DFT results

crystal	symmetry	case	functional	remark	result
PtPdSe4	P2/m	-	PBE+D3(BJ)	-	DOS near E_F (about ±0.4 eV) 0.351 states/eV per atom
PtCuAl4	I422	(100) surface, 6.1 Å film	MS2	doubtful: it includes the strain energy of another functional's geometry	surface formation energy 1.6 J/m^2
Pb₂SSe	R3̄m	Hᵢ⁰ defect, 28-atom supercell under +1.5% (0001) biaxial strain ({111} of the parent cubic lattice), pure-element chemical potentials	PW91	doubtful: it includes the strain energy of another functional's geometry	formation energy 0.9 eV
PbS	-	(110)-oriented film, thickness ≈ 8 Å, Zn substituted for the outermost Pb	HSE06	-	EA 4.7 eV